First-principles data

At the r2SCAN meta-GGA level, Li2HgPb in P4/mmm shows a computed band-gap energy (incl. SOC) of 0.00 eV.